Calculated properties

Compound & Symmetry & Method & Result \\
\hline
rhombohedral VKCs$_2$F$_6$ & R-3m & r2SCAN with spin–orbit coupling & m$_{orb}$(V) for M ∥ c -0.025 μB; orbital moment of V for a-axis magnetisation -0.038 μB \\
orthorhombic GaCuHf$_2$ & Amm2 & r²SCAN & bare Drude plasma energy 4.41 eV; lowest principal unscreened plasma frequency 3.50 eV; lowest bulk plasmon energy 15.83 eV; plasmonic figure of merit −ε′/ε″ at 633 nm 0.20; fraction of incident sunlight absorbed by an opaque specimen 45 %; T$_{vis}$ of a 10 nm film 38 % \\
cubic RuNiV$_6$ & Pm-3 & r²SCAN & Im ε$_{inter}$ at ħω = 3 eV 20; Im ε$_{inter}$ at ħω = 5 eV 9.9 \\
ScPtGe & P63mc & r²SCAN & real part of the relative permittivity at 633 nm 14; imaginary part of the dielectric function at 633 nm 12 \\
monoclinic PtCu$_2$Y$_2$Ra$_3$O$_{10}$ & C2/m & r²SCAN & mean atomic volume 15 Å3/atom \\
tetragonal Cu$_2$BiPrO$_2$Se$_2$ & P4mm & r2SCAN shifted to the HSE06 gap & long-wavelength limit of the optical refractive index n$_∞$ 2.98; clamped-ion dielectric permittivity ε(∞) 8.89; 589 nm refractive index 3.27; birefringence in the long-wavelength limit 0.124; double refraction for 589 nm light 0.096; photon energy hν at the 1 per micron onset of direct absorption 1.19 eV \\
orthorhombic Zn$_3$Nb$_2$Ti$_3$ & Immm & r²SCAN & mean Bader charge on titanium atoms 0.99 e; mean Bader charge on niobium atoms 0.03 e; mean Bader charge on zinc atoms -1.01 e \\
orthorhombic EuCsBr$_3$ & Pnma & r2SCAN+rVV10 & shear modulus 7.7 GPa; elastic modulus 20.5 GPa; ν 0.33; ρ 4.46 g/cm3; inverse volume compressibility 19.4 GPa; elastic anisotropy (universal index) 1.4 \\